Task: estimate the r²SCAN result for monoclinic SrCdNbN₃ [Cc].
Answer: net magnetic moment 0.00 μB/atom

Task: estimate the r²SCAN result for orthorhombic ZrMoB₂ [Amm2].
Answer: net magnetic moment 0.00 μB/atom

Task: estimate the HSE06 result for cubic Sr₃PbSe₃S [Pm3̄m].
Answer: net magnetic moment 0.00 μB/atom

Q: What does PBEsol give for tetragonal LuRh₂Sn [I4/mmm]?
A: The net magnetic moment is 0.00 μB/atom.

Task: estimate the r²SCAN result for Ni2FeSi [P4/mmm].
Answer: net magnetic moment 0.00 μB/atom

Task: estimate the r²SCAN result for Mg5Ga2Sn [P4/mmm].
Answer: net magnetic moment 0.00 μB/atom

Task: estimate the r²SCAN result for trigonal ordered SrPd₉Sb₁.₅P₃.₅ [P3m1].
Answer: net magnetic moment 0.00 μB/atom

Task: estimate the PBEsol result for GeSb [Fm-3m].
Answer: net magnetic moment 0.00 μB/atom